DFT results

formula  space group  case  method  DOS near E_F (about ±0.4 eV) [states/eV per atom]
MgLaCu2Si2  C2/m, no. 12  -  SOGGA11  0.368
Hf3PdNiSi3  Amm2  neutral Pd-on-Hf antisite (next to 6 Hf, 4 Pd and 5 Si), 48-atom cell  TM  0.442
Zr8CN7  P4/mmm  neutral N vacancy (site 4 of 4), 32-atom cell  HSE06 hybrid DFT  0.274
famatinite-type Cu3AsSe4  -  -  SOGGA11  0.388